Simulation summary

r2SCAN+U+rVV10 gives Cl$_6$Cu$_2$HgRb (space group P$\bar{1}$) a distance between the nearest copper and chlorine atoms of 2.24 angstrom, a distance between the nearest mercury and chlorine atoms of 2.30 angstrom and a distance between the nearest rubidium and chlorine atoms of 3.24 angstrom.

r2SCAN meta-GGA gives PaPdSi (space group P3m1) a distance between the nearest palladium and silicon atoms of 2.44 angstrom and a distance between the nearest protactinium and palladium atoms of 3.02 angstrom.

r2SCAN + spin-orbit coupling gives CrF$_6$In$_2$Li (space group Fm$\bar{3}$m) a magnetization due to electron spin of 0.25 T.

r2SCAN meta-GGA gives FeOSeSr (space group Cmc2$_1$) a mean Bader effective charge Q$_B$ of Sr of 1.55 e, a mean Bader effective charge Q$_B$ of Fe of 1.13 e, a mean Bader effective charge Q$_B$ of O of -1.36 e and a mean Bader effective charge Q$_B$ of Se of -1.32 e.